formula	space group	system	functional	remark	result
sapphire (alumina)	-	As on the Al site (As_Al), spin magnetic moments of 0 and 1 μB in charge states 0 and -1, respectively	r2SCAN + one-dimensional multiphonon theory with HSE06 coupling	depends on where the coupling is taken; such values missed their lab check badly, and real capture can be far faster	σn (direct multiphonon, 300 K, q = 0) 3.8e-15 cm²
bixbyite indium oxide	Ia-3, no. 206	complex of an In vacancy and N on the O site (V_In–N_O), In site surrounded by 6 O atoms averaging 2.19 Å away, m_tot(q = +2) = 0 μB, m_tot(q = +1) = 1 μB	HSE06 + one-dimensional multiphonon theory	it has rearranged away from the named sites; one charge is never the lowest (negative U); the host also self-traps holes; the repulsion is overstated; such values missed their lab check badly, and real capture can be far faster	hole capture cross section by direct multiphonon emission at 300 K for the defect in charge state +1 1.3e-23 cm²; hole capture cross section by direct multiphonon emission at 450 K for the defect in charge state +1 2e-22 cm²; Cp (300 K, direct multiphonon capture, defect charge q = +1 before capture) 6.6e-17 cm³/s; Ea of the hole-capture cross-section σp(T) around 300 K (initial charge state q = +1) 0.18 eV
OZn	-	technetium-for-zinc substitution, total magnetic moment 2 μB for q = +3 and 1 μB for q = +2	r2SCAN + one-dimensional multiphonon theory with HSE06 coupling	the spin is unsure; from an extrapolated curve; other routes probably dominate; depends on where the coupling is taken; such values missed their lab check badly, and real capture can be far faster	σn (direct multiphonon, 300 K, q = +3) 2.3e-16 cm²
4H-silicon carbide	P6_3mc, no. 186	complex of Cl on the C site and Be on the Si site (Cl_C–Be_Si), hexagonal (h) C site and quasicubic (k) Si site, spin moment 0 μB (q = +1) and 1 μB (q = 0), metastable at q = +1	HISS + one-dimensional multiphonon theory with HSE06 coupling	the carrier moves to other atoms on the way, and a lower barrier may exist; near or past the s-wave limit, so it only shows fast capture; such values missed their lab check badly, and real capture can be far faster	σn (direct multiphonon, 300 K, q = +1) 9.6e-14 cm²
wurtzite gallium nitride	P6_3mc, no. 186	complex of a native N interstitial and H in an interstitial position (N_i–H_i), spin magnetic moments of 1 and 0 μB in charge states +1 and 0, respectively	r2SCAN + one-dimensional multiphonon theory with HSE06 coupling	from an extrapolated curve; depends on where the coupling is taken; such values missed their lab check badly, and real capture can be far faster	hole capture cross section by direct multiphonon emission at 300 K for the defect in charge state 0 8.9e-16 cm²
monoclinic hafnium oxide	-	complex of La on the Hf site and C on the O site (La_Hf–C_O), O sublattice position coordinated by 3 Hf atoms, mean separation 2.08 Å, total spin magnetization 1 μB (charge state +2), 2 μB (charge state +1), metastable state of the +2 defect	DD-r2SCAN + one-dimensional multiphonon theory with HSE06 coupling	it has rearranged away from the named sites; one charge is never the lowest (negative U); from an extrapolated curve; other routes probably dominate; such values missed their lab check badly, and real capture can be far faster	σn (direct multiphonon, 300 K, q = +2) 1.2e-22 cm²
α-quartz silica	-	complex of an O vacancy and Ge on the Si site (V_O–Ge_Si), N↑ − N↓ equivalent to 1 μB at q = +1 and 0 μB at q = 0, higher-lying local minimum at q = 0	HISS + one-dimensional multiphonon theory with HSE06 coupling	one charge is never the lowest (negative U); such values missed their lab check badly, and real capture can be far faster	hole capture cross section by direct multiphonon emission at 300 K for the defect in charge state 0 1e-24 cm²
InGaZnO4 (IGZO)	P2/m, no. 10	complex of a Ga vacancy and Al on the Zn site (V_Ga–Al_Zn), no cation disorder, net spin moment per supercell 1 μB in charge state +1 and 0 μB in charge state 0	DD-r2SCAN + one-dimensional multiphonon theory with HSE06 coupling	one charge is never the lowest (negative U); from an extrapolated curve; other routes probably dominate; such values missed their lab check badly, and real capture can be far faster	hole capture cross section by direct multiphonon emission at 300 K for the defect in charge state 0 1.9e-17 cm²